Calculated properties

r2SCAN+rVV10 run on Tl3Ce3HfS8 in R-3m finished: electrons per atom (filled shells, Tl 6s) = 1.9, band centre from the valence band top (filled shells, Tl 6s) = -5.24 eV, electrons per atom (filled shells, Tl 6p) = 0.9, electrons per atom (filled shells, Ce 5d) = 1.7, electrons per atom (filled shells, Ce 4f) = 1.2, band centre from the valence band top (filled shells, Ce 4f) = -0.31 eV
DFT (r2SCAN) run on rhombohedral Sc8CP3Se4 in R-3m, no. 166 finished: electrons per atom (filled shells, Se 4p) = 4.8, band centre from the Fermi level (filled shells, Se 4p) = -4.45 eV
DFT (r2SCAN) run on Sc3Ni7P4 in C2/m finished: electrons per atom (filled shells, Sc 3d) = 2.0, band centre from the Fermi level (filled shells, Sc 3d) = -2.85 eV, electrons per atom (filled shells, Ni 3d) = 8.9, band centre from the Fermi level (filled shells, Ni 3d) = -2.35 eV, electrons per atom (filled shells, P 3p) = 4.0, band centre from the Fermi level (filled shells, P 3p) = -4.99 eV
r2SCAN+rVV10 run on GeCl4 in P21/c finished: electrons per atom (filled shells, Ge 4s) = 1.1, band centre from the valence band top (filled shells, Ge 4s) = -9.78 eV, electrons per atom (filled shells, Ge 4p) = 1.9, electrons per atom (filled shells, Cl 3p) = 5.3, band centre from the valence band top (filled shells, Cl 3p) = -1.29 eV
r2SCAN+rVV10 run on C11H16N2O3 in P-1 finished: electrons per atom (filled shells, N 2p) = 2.9, band centre from the valence band top (filled shells, N 2p) = -5.36 eV
DFT (r2SCAN) run on tetragonal Ti5In2Al in I4/mmm, no. 139 finished: electrons per atom (filled shells, Al 3p) = 2.6, band centre from the Fermi level (filled shells, Al 3p) = -2.40 eV
r2SCAN+rVV10 run on monoclinic CeSn2I8 in C2/m, no. 12 finished: electrons per atom (filled shells, I 5p) = 5.2, band centre from the valence band top (filled shells, I 5p) = -1.59 eV
DFT (r2SCAN) run on TiPdAuAl in F-43m finished: electrons per atom (filled shells, Ti 3d) = 2.8, band centre from the Fermi level (filled shells, Ti 3d) = -2.21 eV, electrons per atom (filled shells, Pd 4d) = 9.3, band centre from the Fermi level (filled shells, Pd 4d) = -3.62 eV, electrons per atom (filled shells, Au 5d) = 9.5, band centre from the Fermi level (filled shells, Au 5d) = -5.73 eV
DFT (r2SCAN) run on La3RuAg2 in P2/m finished: electrons per atom (filled shells, La 5d) = 2.3, band centre from the Fermi level (filled shells, La 5d) = -1.93 eV, electrons per atom (filled shells, La 4f) = 0.2, band centre from the Fermi level (filled shells, La 4f) = -1.54 eV, electrons per atom (filled shells, Ru 4d) = 7.4, band centre from the Fermi level (filled shells, Ru 4d) = -1.76 eV
r2SCAN+rVV10 run on PdTeSe in P3m1 finished: electrons per atom (filled shells, Pd 4d) = 9.0, band centre from the Fermi level (filled shells, Pd 4d) = -3.87 eV, electrons per atom (filled shells, Te 5s) = 1.9, band centre from the Fermi level (filled shells, Te 5s) = -11.74 eV, electrons per atom (filled shells, Te 5p) = 3.9, band centre from the Fermi level (filled shells, Te 5p) = -3.66 eV
r2SCAN+rVV10 run on orthorhombic C5H8Cu2N4 in Pna21, no. 33 finished: electrons per atom (filled shells, H 1s) = 0.5, band centre from the valence band top (filled shells, H 1s) = -6.43 eV
DFT (r2SCAN) run on cubic V4Al41 in F-43m, no. 216 finished: electrons per atom (filled shells, V 3d) = 4.3, band centre from the Fermi level (filled shells, V 3d) = -1.98 eV, electrons per atom (filled shells, Al 3p) = 2.1, band centre from the Fermi level (filled shells, Al 3p) = -4.26 eV